Calculated properties

loss of one O atom from adsorbed O₃ to the Ir(100) surface, leaving O₂* and O* by harmonic transition-state theory on RPBE//rev-vdW-DF2 (remark: it probably has a faster way to split; no saddle, as the path falls straight to the products; a reactant or product has no intact minimum) → base-10 logarithm of the per-site reverse rate constant in s⁻¹ at 300 °C and unit coverages -8.4
surface reaction TiBr₄* + H* → TiBr₃* + HBr* on an Si/Ti-terminated C54-TiSi₂(131) slab in the a < b < c axis setting by harmonic transition-state theory on RPBE//rev-vdW-DF2 (remark: the path's real top is probably higher; probably too high; only an estimate, as no saddle converged) → base-10 logarithm of the per-site reverse rate constant in s⁻¹ at 300 °C and unit coverages 8.2
bond scission step CHC* → C2* + H* on the Al/Rh-terminated (110) facet of RhAl decorated with Al adatoms at 15.8 nm⁻², 1.01 nm² cell by harmonic transition-state theory on optB88-vdW//rev-vdW-DF2 (remark: the same calculation in rev-vdW-DF2 missed its lab check on clean surfaces' barriers; the surface itself rearranges) → base-10 logarithm of the per-site reverse rate constant in s⁻¹ at 300 °C and unit coverages 4.3
the reaction HI* → H* + I* on Al/Ni-terminated NiAl(110) precovered with 7.5 I per nm², 0.94 nm² cell by harmonic transition-state theory on RPBE//rev-vdW-DF2 (remark: the layer rearranges into a higher form than its reference, and a lower one may exist; the barrier may be too high, as the path starts above the reactants' lowest state) → base-10 logarithm of the per-site reverse rate constant in s⁻¹ at 300 °C and unit coverages 8.3